Simulation summary

Within r2SCAN+D3(BJ), monoclinic Be4IBr6Cl (Pm, No. 6) ((2+2) SL) is found to have an average distance between Cl and its 2 nearest neighbours of 2.031 Å and an average distance between I and its 2 nearest neighbours of 2.410 Å.
Within PBE+D3(BJ), orthorhombic BeBrCl (Pbam, No. 55) ((1+1) SL) is found to have an average distance between Cl and its 2 nearest neighbours of 2.027 Å.